| Compound | Symmetry | Case | Method | Remark | Result |
|---|---|---|---|---|---|
| Y$_4$SbP$_2$Bi | P4/mmm | - | DFT-PBEsol | - | N(E) within ~0.4 eV of E$_F$ 0.138 states/eV per atom; formation energy referenced to the Pm-3m phases of Y$_4$Sb$_3$Bi and Y$_4$P$_3$Bi 48.77 meV/atom |
| MgTiFe$_4$ | F-43m | point defect Nb$_\text{Ti}$, sublattice concentration 1/4 | DFT-PBEsol | doubtful | N(E) within ~0.4 eV of E$_F$ 0.789 states/eV per atom; spin polarization around the Fermi energy 4.82 %; net μ$_{spin}$ per cell 21.31 μ_B; maximum atom-resolved spin moment 1.605 μ_B |
| Y2Ni4GeSb3 | C222 | - | SG4 | - | N(E) within ~0.4 eV of E$_F$ 0.459 states/eV per atom |
| SrMoNiP$_2$ | I-4m2 | neutral point defect V$_\text{P}$, 25-atom supercell | TM | - | N(E) within ~0.4 eV of E$_F$ 0.620 states/eV per atom |
| Ta$_2$Ni$_2$GeSi | Pmc2$_1$ | point defect Ga$_\text{Si}$, sublattice concentration 1/4 | r2SCAN+SOC | - | N(E) within ~0.4 eV of E$_F$ 0.558 states/eV per atom |
| Sc$_3$Te$_2$Se$_2$ | P-1 | point defect Ga$_\text{Sc}$ (next to 3 Se and 3 Te), sublattice concentration 1/12 | HISS | - | N(E) within ~0.4 eV of E$_F$ 0.204 states/eV per atom |
| Zr$_4$InC$_2$S | P-6m2 | neutral point defect S$_\text{C}$, 32-atom supercell | MS0 | - | N(E) within ~0.4 eV of E$_F$ 0.272 states/eV per atom |
| Nb$_2$O$_2$F$_3$ | C2/c | point defect S$_\text{O}$, sublattice concentration 1/8 | DFT-r2SCAN | - | N(E) within ~0.4 eV of E$_F$ 0.299 states/eV per atom |
| Pt$_2$InS$_3$ | P-3m1 | point defect Cd$_\text{In}$, 25% Cd doping | DFT-HSE06 | - | N(E) within ~0.4 eV of E$_F$ 0.161 states/eV per atom |
| Sc$_2$IrCo | Fm-3m | neutral point defect Co$_\text{Ir}$, 32-atom supercell | DFT-PBEsol | - | N(E) within ~0.4 eV of E$_F$ 0.417 states/eV per atom; spin polarization around the Fermi energy 13.86 %; net μ$_{spin}$ per cell 2.219 μ_B; maximum atom-resolved spin moment 0.456 μ_B |
| Ru$_2$Ni$_3$PtAl$_6$ | P4/mmm | - | r2SCAN-L | - | N(E) within ~0.4 eV of E$_F$ 0.386 states/eV per atom |
| Ca4Mg2CoRh3 | C2 | - | DFT-HSE06 | - | N(E) within ~0.4 eV of E$_F$ 0.356 states/eV per atom; spin polarization around the Fermi energy -2.01 %; maximum atom-resolved spin moment 2.019 μ_B |
| Fe$_{11}$Co | P-6m2 | point defect Al$_\text{Fe}$ (site 6 of 6), 2.27% Al doping | DFT-r2SCAN | - | N(E) within ~0.4 eV of E$_F$ 0.990 states/eV per atom; spin polarization around the Fermi energy -73.81 %; net μ$_{spin}$ per cell 127.3 μ_B; maximum atom-resolved spin moment 2.924 μ_B |
| NpIr2Si2 | P4/nmm | neutral Ir vacancy (4-fold site), 40-atom cell | DFT-r2SCAN | not the ground state | N(E) within ~0.4 eV of E$_F$ 0.718 states/eV per atom; spin polarization around the Fermi energy 37.52 %; net μ$_{spin}$ per cell 28.8 μ_B; maximum atom-resolved spin moment 3.614 μ_B |
| CuAl2-type Ta$_2$Ni | I4/mcm | - | DFT (LDA) | - | N(E) within ~0.4 eV of E$_F$ 0.935 states/eV per atom |
| Au$_2$AgIn$_2$Sn | P-4m2 | point defect Li$_\text{Au}$, sublattice concentration 1/8 | DFT-PBEsol | - | N(E) within ~0.4 eV of E$_F$ 0.351 states/eV per atom |
| MgCu$_6$Al | Amm2 | - | DFT-PBEsol | - | N(E) within ~0.4 eV of E$_F$ 0.296 states/eV per atom |
| L21 MnCo$_2$Si | - | point defect In$_\text{Co}$, 25% In doping | DFT-r2SCAN | - | N(E) within ~0.4 eV of E$_F$ 0.468 states/eV per atom; spin polarization around the Fermi energy 2.78 %; net μ$_{spin}$ per cell 9.627 μ_B; maximum atom-resolved spin moment 3.760 μ_B |
| Zr$_2$PdAl$_3$ | R-3m | point defect Ti$_\text{Zr}$, sublattice concentration 1/8 | optPBE-vdW | - | N(E) within ~0.4 eV of E$_F$ 0.902 states/eV per atom |
| Co$_2$AuCu$_3$Sn$_6$ | P312 | point defect Fe$_\text{Co}$ (next to 2 Cu and 6 Sn), sublattice concentration 1/6 | MS0 | - | N(E) within ~0.4 eV of E$_F$ 0.412 states/eV per atom; spin polarization around the Fermi energy 1.13 %; net μ$_{spin}$ per cell 1.563 μ_B; maximum atom-resolved spin moment 1.852 μ_B |
| La$_4$GaSb | C2/c | neutral point defect V$_\text{Ga}$, 24-atom supercell | optB88-vdW | - | N(E) within ~0.4 eV of E$_F$ 1.269 states/eV per atom |
| Si$_2$GeSn | R-3m | point defect In$_\text{Si}$ (next to 1 Si and 3 Sn), sublattice concentration 1/16 | MS-B86bl | - | N(E) within ~0.4 eV of E$_F$ 0.085 states/eV per atom |
| YB$_2$C | Pbam | point defect P$_\text{B}$ (next to 1 B and 2 C), sublattice concentration 1/16 | DFT-HSE06 | - | N(E) within ~0.4 eV of E$_F$ 0.184 states/eV per atom |
| Ti5Se4 | I4/m | Si substituting for Ti (12-fold site), 1 in 15 | DFT-HSE06 | - | N(E) within ~0.4 eV of E$_F$ 0.445 states/eV per atom |
| Mg$_5$Al$_9$ | R-3m | point defect Pb$_\text{Al}$ (site 1 of 3), sublattice concentration 1/36 | DFT (LDA) | - | N(E) within ~0.4 eV of E$_F$ 0.404 states/eV per atom |
| Pd$_7$In | Fm-3m | point defect Ga$_\text{In}$, sublattice concentration 1/4 | r2SCAN+SOC | - | N(E) within ~0.4 eV of E$_F$ 1.127 states/eV per atom |
| ZrIr$_2$In | I4/mmm | point defect Al$_\text{In}$, sublattice concentration 1/8 | DFT-PBEsol | - | N(E) within ~0.4 eV of E$_F$ 0.261 states/eV per atom |
| HfTa2Nb2C5 | C2/m | Si substituting for C (next to 1 Hf, 2 Nb and 3 Ta), 1 in 15 | DFT-r2SCAN | - | N(E) within ~0.4 eV of E$_F$ 0.313 states/eV per atom |
| Sc$_3$AgAu$_2$Al$_3$ | P31c | - | rMS-RPBEl | - | N(E) within ~0.4 eV of E$_F$ 0.380 states/eV per atom |
| TiTa$_5$Al$_2$C$_4$ | P3m1 | point defect Mg$_\text{Ti}$, sublattice concentration 1/4 | DFT-PBEsol | - | N(E) within ~0.4 eV of E$_F$ 0.291 states/eV per atom |
| LaRh$_2$PtB | P2/m | - | r2SCAN+SOC | - | N(E) within ~0.4 eV of E$_F$ 0.232 states/eV per atom |
| Au$_4$InSnSb$_2$ | I4/mmm | - | DFT (LDA) | - | N(E) within ~0.4 eV of E$_F$ 0.474 states/eV per atom |